CdSnBi2 (space group No. 122), (110) surface plane, 9.5-Å-thick slab by GGA-PBEsol → ionization potential 4.22 eV
Mg2SiO4 (space group No. 36), Ge at the Mg position (6-fold site), 1 out of 20 by optPBE-vdW → theoretical largest spacing between adjacent energy levels near the Fermi level 3.085 eV, theoretical energy gap between occupied and unoccupied states 3.085 eV; vs experiment: undoped Mg2SiO4 (forsterite, Pnma): band gap 8.4 eV (single crystal)
ZrTi2NbN4 (space group No. 99) by GGA-PBEsol → average DOS within approximately ±0.4 eV of the Fermi level 0.421 states/eV per atom
LaZrPd2Sb2, (11-20)-oriented film, about 9 Å thick, orientation given in the ordered crystal's axes, with lutetium in place of the outermost lanthanum by GGA-PBEsol → nearest-neighbor distance averaged over all atoms 2.734 Å, out-of-plane distance between the outermost atoms 7.414 Å, distance from a substituted site to the nearest host atom in the film 2.962 Å